PtGe64 (R-3m), interstitial H by r2SCAN, against HSE06's band edges => E_f(H_i⁺, EF = E_VBM) 1.18 eV
BiIn7Sb24S48 (Cm, no. 8) by HSE06+D3 => ΔHf -0.28 eV atom⁻¹
niobium carbide Nb3C (Pmmn, no. 59), N interstitial (N_i) by r²SCAN => N binding energy (one added atom) 1.91 eV, ΔV_rel(N_i) 5.2 Å³, N-induced change in net cell magnetic moment (one atom added) 0.00 Bohr magnetons
barium bismuth oxide Ba5Bi2O2 (P4/mmm, no. 123) by r²SCAN => theoretical band-gap energy 0.53 eV